Computed values

When N on O's site next to Si on La's site in hexagonal La2O3 (P-3m1) (charge +3, spin 1/2, on the O site with 4 La at a mean 2.39 Å, about C1 symmetry) is calculated with r²SCAN on HSE06 geometries, the total spin-up minus spin-down population of the La atoms is 0.01 electrons, the total spin-up minus spin-down population of the N atoms is 0.63 electrons, the total spin-up minus spin-down population of the O atoms is 0.35 electrons and the total spin-up minus spin-down population of the Si atoms is 0.00 electrons.